Calculated properties

[r²SCAN] Ca2Rh6Pt3B6 in P6/mmm: net magnetic moment μ = 0.00 μB per atom
[r²SCAN+rVV10] trigonal SrMn2N2 in P-3m1, #164: net magnetic moment μ = 0.00 μB per atom
[r²SCAN+U] Bi4NiCoO8 in Pba2: net magnetic moment μ = 0.00 μB per atom
[r²SCAN+rVV10] tetragonal ScIBr in I4/m, #87: net magnetic moment μ = 0.00 μB per atom
[r²SCAN] Rb5Ni4O9 in Imm2 (remark: the magnetic order is undecided): net magnetic moment μ = 0.28 μB per atom
[r²SCAN] tetragonal CsLiHgSe2 in I-4m2, #119: net magnetic moment μ = 0.00 μB per atom
[r²SCAN+rVV10] orthorhombic Rb2Ag2GeSe4 in Ibam, #72: net magnetic moment μ = 0.00 μB per atom
[r²SCAN+rVV10] rhombohedral YAgS2 in R-3m, #166: net magnetic moment μ = 0.00 μB per atom